- ZnHg<sub>4</sub>Te<sub>5</sub> (Imm2), (100) slab, 9.0 Å thick layer: DFT (PBE) calculated lowest direct band-gap energy E<sub>dir</sub> 0.855 eV
- LiBGeO<sub>4</sub> (I-4), (100) slab, 6.8 Å thick layer: DFT-LDA calculated lowest direct band-gap energy E<sub>dir</sub> 3.329 eV